clean (0001) face of α-phase Al₂O₃, etch step *OH + *OH → *O + H2O(g) (H2O forming from OH and a neighbouring OH; once the site has reacted with 2 HBr), 1.37 nm² cell / r2SCAN+rVV10 (remark: not checked against measurements; the initial surface may have a lower form; the product is barely a minimum) / reverse barrier (from the adsorbed products) 0.03 eV
amorphous oxide with a metal composition of In:Ga:Zn = 3:1:2, O atom (bonded to 1 In, 2 Ga and 1 Zn; 3.16 Å from the defect) at an O vacancy holding one H (charge +1; as H on metal; the missing O was bonded to 2 In and 1 Ga; nearest metals In at 2.0 Å, In at 2.4 Å, Ga at 2.4 Å, Ga at 3.2 Å and Zn at 3.5 Å) / HSE06 on r2SCAN geometries (remark: such values missed their lab check; a learned potential made the glass) / quadrupole coupling C_Q of ¹⁷O -2.77 MHz
Au6 cluster adsorbed on clean TiC(100), lowest form found, unreacted with the surface / RPBE (remark: the same calculation in r2SCAN+rVV10 missed its lab check) / binding energy per atom against isolated adatoms (positive if bound) 0.64 eV / energy to detach one atom as an isolated adatom 0.45 eV / energy per atom relative to the bulk metal 0.29 eV / binding energy per atom against free atoms (positive if bound) 2.17 eV / energy to split into adsorbed clusters of 4 and 2 atoms 0.77 eV / energy to split into adsorbed clusters of 3 and 3 atoms 0.12 eV
α-quartz O₂Si in P3₂21, complex of an O interstitial and an O interstitial, in its lowest form at each charge / HSE06 (remark: not checked against measurements) / transition level above valence band (0/-1) 4.22 eV